* AlIn<sub>3</sub>Se<sub>6</sub> (R3), +0.75% biaxial strain in the (0001) plane: DFT (LDA) computed band gap 0.0 eV
* Hf<sub>2</sub>OTi<sub>2</sub> (P-3m1): DFT-r2SCAN computed band gap 0.0 eV
* V7Cr (P-4m2): DFT-PBEsol computed band gap 0.0 eV
* V2AlC (R3m): DFT-HSE06 (remark: doubtful: it includes the strain energy of another functional's geometry) energy relative to the P63/mmc phase 12.96 meV per atom
* La2SSe2 (Immm): DFT-HSE06 computed min. direct gap 2.387 eV
* Pd<sub>3</sub>Se<sub>2</sub> (R32), at 10 GPa: DFT-r2SCAN near-Fermi-level density of states (DOS, window half-width ≈ 0.2 eV) 0.331 states/eV per atom
* AlAsGa<sub>2</sub>N<sub>2</sub> (P3m1), on the lattice of Ga2AlN2P: DFT-r2SCAN (remark: without LO-TO splitting) top zone-centre optical mode 743 1/cm
* LiIn2SbTe2 (I-4m2): CAM-B3LYP computed min. direct gap 3.391 eV
* Ba<sub>3</sub>OS<sub>2</sub> (P-3m1): mBEEF formation enthalpy -2.5 eV atom⁻¹
* AuPd<sub>2</sub>Sc<sub>3</sub> (P4/mmm): DFT-HSE06 bulk elastic modulus 116 GPa
* L12 AlPt<sub>3</sub>, +0.8% biaxial strain in the (110) plane: DFT (LDA) computed band gap 0.0 eV
* Bi<sub>3</sub>O<sub>4</sub>Se<sub>2</sub>Y (Amm2): DFT-PBEsol formation enthalpy -1.5 eV atom⁻¹
* CrN<sub>2</sub>W (Pmm2): PET-OMAD-S (machine-learned potential) (remark: without LO-TO splitting) top zone-centre optical mode 626 1/cm
* tetragonal silver gallium disulfide: DFT-r2SCAN lattice parameter a 5.756 Å, c-axis length 10.39 Å, calculated density 4.663 g cm⁻³, mean nearest-neighbour distance 2.354 Å, d<sub>min</sub>(Ag–first shell) 2.556 Å, longest Ag bond length in the first coordination shell 2.556 Å; vs measured: a = 5.754, c = 10.3 Å (chalcopyrite), density 4.72 g/cm³ (chalcopyrite, X-ray)
* GaMnNi<sub>2</sub> (P4/mmm): DFT-PBEsol (remark: without LO-TO splitting) top zone-centre optical mode 280 1/cm
* ScRhFeCd (F-43m): DFT-PBEsol V/N 16 Å³ per atom